First-principles data

## macedonite (lead titanate)
DFT (PBE) results
remark: doubtful
conduction-band effective mass: 0.84 mₑ

## ordered Al0.75In0.25N [Cm, no. 8], +0.75% [010] uniaxial strain
HSE06@PBE results
calculated minimum vertical band gap: 3.522 eV

## ZnCoCs6Cl10 [I-42m, no. 121]
SCAN results
calculated VBM–CBM gap: 2.51 eV

## Pd3Ti3GeSi2 [P-62m, no. 189], -1.2% isotropic strain within the (0001) plane
DFT (r2SCAN) results
N(E) within ~0.2 eV of EF: 0.492 states/eV per atom
strain energy per atom: 3.723 meV/atom
direction-averaged in-plane stress σip (positive for tension): -3.188 GPa

## Hf8Al4CN3 [P-3m1]
DFT (PBEsol) results
calculated VBM–CBM gap: 0.00 eV

## LuLaSi2O7 [C2, no. 5], sheared by +2.25% between the [100] and [010] axes
DFT (PBE) results
strain energy per atom: 0.894 meV/atom
tangential stress: 0.922 GPa

## Ga4P3F3 [C2]
DFT (PBE) results
crystal density: 4.029 g/cm3
mean NN distance: 2.098 Å
a-axis lattice constant: 11.17 Å
lattice parameter b: 5.819 Å
length of lattice vector c: 6.031 Å
angle between the a and c axes of the conventional cell: 115.6 deg

## Ge2Sb2S5 [Cm, no. 8], -1% isotropic strain within the (001) plane
DFT (r2SCAN) results
longest S–X distance (X = first-shell neighbor): 3.272 Å
relative change in the (001) interplanar spacing: 0.386 %

## AsSbSTe2, sheet, -2% biaxial strain in its plane
DFT (PBE) results
mean NN distance: 2.844 Å
z_max − z_min of the atomic positions: 6.794 Å
shortest Sb–neighbor distance in the first coordination shell: 2.888 Å
longest Sb–X distance (X = first-shell neighbor): 2.948 Å

## Al2LuLaO6 [R32, no. 155], using the LaScAl2O6 cell parameters
DFT (PBE) results
remark: doubtful
average distance from the Lu site to its 3 nearest neighbors: 2.227 Å

## Ti2RuBa3O9 [P4/mmm, no. 123]
LAK results
calculated VBM–CBM gap: 0.00 eV

## ordered Na0.5Li0.5BiO3 [R3, no. 146]
DFT (PBE) results
remark: doubtful
mean high-frequency relative permittivity: 7.458
directionally averaged long-wavelength refractive index: 2.731

## ordered Ta0.25Nb0.75WMo [Cm, no. 8]
SevenNet-0 (machine-learned potential) results
bulk modulus K: 236 GPa

## orthorhombic zinc silicon nitride, +1.5% [100] uniaxial strain
DFT (PBE) results
hole effective mass mh* harmonically averaged over directions: 1.149 mₑ

## InAl2Y3N6 [P31m, no. 157]
rev-vdW-DF2 results
volume: 15.2 Å^3/atom

## In2SbCl [P-6m2, no. 187]
DFT (LDA) results
volume: 28.6 Å^3/atom

## Rb2TeF6 [Fm-3m]
DFT (PBE) results
volume: 21.7 Å^3/atom

## delafossite AlAuO2 [R-3m, no. 166]
DFT (PBEsol) results
remark: doubtful
hole effective mass mh* harmonically averaged over directions: 0.403 mₑ

## InAg7O4 [C2/m], +2.25% biaxial strain in the (001) plane
DFT (PBEsol) results
volume: 17.7 Å^3/atom

## VTiN2 [Pmm2, no. 25], +2% isotropic strain within the (010) plane
DFT (r2SCAN) results
N(E) within ~0.2 eV of EF: 0.776 states/eV per atom
average Fermi velocity: 2.074 10⁵ m/s
strain energy per atom: 15.53 meV/atom
direction-averaged in-plane stress σip (positive for tension): 13.65 GPa

## CuAu-ordered InGaSb2 [P-4m2]
MACE-MPA-0 (machine-learned potential) results
bulk modulus K: 45 GPa

## Al2B4N3As3 [P3m1, no. 156]
PET-MAD-S 1.6 (machine-learned potential) results
remark: doubtful: it includes the strain energy of another functional's geometry
E_f: 0.23 eV per atom

## InSbSeTe2 [C2/m, no. 12], using the BiSbSeTe2 cell parameters
PBE+D3(BJ) results
N(E) within ~0.2 eV of EF: 0.265 states/eV per atom

## InNbYC [P6_3mc, no. 186]
DFT (PBE) results
calculated VBM–CBM gap: 0.00 eV